{"formula": "silanol-terminated (101) alpha-cristobalite SiO2 with 4.9 Q³ Si-OH sites per nm²", "case": "ordered monolayer of the silanetriol C8H20O3Si (O-H* + R-Si(OH)3 → O-Si(OH)2R* + H2O, R = octyl), coverage 4.9 molecules nm⁻², 2 per surface cell", "xc": "BEEF-vdW on rev-vdW-DF2 geometries", "remark": "not checked against measurements; the silanes aren't cross-linked", "ΔE_rxn per molecule (vs uncoated surface + gas, negative if favourable) [eV]": -1.05}
{"formula": "alpha-phase Al2O3 with a clean exposed (0001) plane", "case": "ordered monolayer of the phosphonic acid C4H11O3P (R-PO(OH)2 → RPO3H* + H*, R = butyl, H* on a surface anion), coverage 5.11 molecules nm⁻², 1 per surface cell", "xc": "rev-vdW-DF2", "remark": "not checked against measurements; protons moved, so the layer isn't quite the equation's product; includes a rearrangement of the surface", "ΔE_rxn per molecule (vs uncoated surface + gas, negative if favourable) [eV]": -3.65, "grafting energy per unit area from the vapour onto the ungrafted surface (negative = favourable) [eV/nm²]": -18.6}
{"formula": "clean Cu(100) single-crystal surface", "case": "ordered monolayer of the thiol C6H6S (R-SH → RS* + ½ H2, R = phenyl), coverage 5.26 molecules nm⁻², 2 per surface cell", "xc": "r2SCAN+rVV10 on rev-vdW-DF2 geometries", "remark": "not checked against measurements; without the metal adatoms that real thiolates bind", "ΔE_rxn per molecule (vs uncoated surface + gas, negative if favourable) [eV]": -2.03}
{"formula": "clean W(110) single-crystal surface", "case": "ordered monolayer of the carboxylic acid C3H6O2 (R-COOH → RCOO* + ½ H2, R = ethyl), coverage 4.04 molecules nm⁻², 2 per surface cell", "xc": "optB88-vdW on rev-vdW-DF2 geometries", "remark": "not checked against measurements", "ΔE_rxn per molecule (vs uncoated surface + gas, negative if favourable) [eV]": -2.39}
{"formula": "adsorbate-free TiN(100)", "case": "ordered monolayer of the thiol C2H6S (R-SH → RS* + ½ H2, R = ethyl), coverage 3.2 molecules nm⁻², 2 per surface cell", "xc": "rev-vdW-DF2", "remark": "not checked against measurements", "ΔE_rxn per molecule (vs uncoated surface + gas, negative if favourable) [eV]": -1.25, "grafting energy per unit area from the vapour onto the ungrafted surface (negative = favourable) [eV/nm²]": -4.0, "substrate work function before coating [eV]": 3.18}
{"formula": "bare Mo(110)", "case": "ordered monolayer of the alkyne C8H6 (R-C≡CH → RCC* + ½ H2, R = phenyl), 4.09 molecules per nm², 2 per cell", "xc": "rev-vdW-DF2", "remark": "not checked against measurements", "ΔE_rxn per molecule (vs uncoated surface + gas, negative if favourable) [eV]": -3.71, "grafting energy per unit area from the vapour onto the ungrafted surface (negative = favourable) [eV/nm²]": -15.2, "substrate work function before coating [eV]": 4.84}
{"formula": "bare monoclinic WO3(001)", "case": "ordered monolayer of the thiol C6H5F9S (R-SH → RS* + H*, R = 1H,1H,2H,2H-perfluorohexyl, H* on a surface anion), 3.69 molecules per nm², 2 per cell", "xc": "r2SCAN+rVV10 on rev-vdW-DF2 geometries", "remark": "not checked against measurements; protons moved, so the layer isn't quite the equation's product", "ΔE_rxn per molecule (vs uncoated surface + gas, negative if favourable) [eV]": -1.50}
{"formula": "clean (001) surface of monoclinic HfO2", "case": "ordered monolayer of the phosphonic acid C12H11O3P (R-PO(OH)2 → RPO3H* + H*, R = biphenyl-4-yl, H* on a surface anion), coverage 3.79 molecules nm⁻², 2 per surface cell", "xc": "BEEF-vdW on rev-vdW-DF2 geometries", "remark": "not checked against measurements; includes a rearrangement of the surface", "ΔE_rxn per molecule (vs uncoated surface + gas, negative if favourable) [eV]": -3.03}
{"formula": "bare Ru(0001)", "case": "ordered monolayer of the thiol C2H6S (R-SH → RS* + ½ H2, R = ethyl), 5.29 molecules per nm², 1 per cell", "xc": "rev-vdW-DF2", "remark": "not checked against measurements", "ΔE_rxn per molecule (vs uncoated surface + gas, negative if favourable) [eV]": -2.25, "grafting energy per unit area from the vapour onto the ungrafted surface (negative = favourable) [eV/nm²]": -11.9, "substrate work function before coating [eV]": 5.33}
{"formula": "clean Ag(111) single-crystal surface", "case": "ordered monolayer of the thiol C11H24S (R-SH → RS* + ½ H2, R = undecyl), coverage 3.97 molecules nm⁻², 2 per surface cell", "xc": "r2SCAN+rVV10 on rev-vdW-DF2 geometries", "remark": "not checked against measurements; without the metal adatoms that real thiolates bind", "ΔE_rxn per molecule (vs uncoated surface + gas, negative if favourable) [eV]": -1.73}
{"formula": "adsorbate-free Cu2O(111)", "case": "ordered monolayer of the thiol C8H18S (R-SH → RS* + H*, R = octyl, H* on a surface anion), coverage 3.23 molecules nm⁻², 1 per surface cell", "xc": "optB88-vdW on rev-vdW-DF2 geometries", "remark": "not checked against measurements; a non-stoichiometric surface may be more stable; includes a rearrangement of the surface", "ΔE_rxn per molecule (vs uncoated surface + gas, negative if favourable) [eV]": -2.58}
{"formula": "bare rutile TiO2(110)", "case": "ordered monolayer of the thiol C12H26S (R-SH → RS* + H*, R = dodecyl, H* on a surface anion), coverage 2.61 molecules nm⁻², 1 per surface cell", "xc": "BEEF-vdW on rev-vdW-DF2 geometries", "remark": "not checked against measurements; sensitive to the slab's thickness", "ΔE_rxn per molecule (vs uncoated surface + gas, negative if favourable) [eV]": -1.18}
{"formula": "bare monoclinic ZrO2(-111)", "case": "ordered monolayer of the phosphonic acid C10H6F17O3P (R-PO(OH)2 → RPO3H* + H*, R = 1H,1H,2H,2H-perfluorodecyl, H* on a surface anion), 2.25 molecules per nm², 1 per cell", "xc": "BEEF-vdW on rev-vdW-DF2 geometries", "remark": "not checked against measurements; protons moved, so the layer isn't quite the equation's product", "ΔE_rxn per molecule (vs uncoated surface + gas, negative if favourable) [eV]": -3.61}